| crystal | case | method | remark | solute segregation energy, referenced to a substitutional site in bulk NiSi2 (negative values favour segregation) [eV] |
|---|---|---|---|---|
| Co on a Si site at the Σ5 (210)[001] symmetric tilt grain boundary of CaF2-type NiSi2 | replacing Si at the grain-boundary plane, solute density 1/1.30 nm⁻² | DFT-r2SCAN | not checked against measurements | -0.18 |